| Formula | Case | Method | Remark | ¹⁷O Fermi contact term [MHz] | ¹⁷O axial hyperfine parameter b with A∥ = a + 2b [MHz] | Electric quadrupole interaction constant eQV_zz/h of O-17 [MHz] | Atomic spin population (Voronoi partitioning) [electrons] |
|---|---|---|---|---|---|---|---|
| monoclinic HfO$_{2}$ | substitutional Co on the Hf site (Co$_\text{Hf}$), charge +2, spin 3/2, about C1 symmetry, nucleus: O with 1 Co at 1.90 Å and 3 Hf at 2.17 to 2.29 Å, 1.9 Å from the atom with the most spin | PBEsol on HSE06 geometries | a lower, rearranged state exists; the ground state is unsure; another electronic state than HSE06's | -0.49 | 2.08 | -5.37 | 0.013 |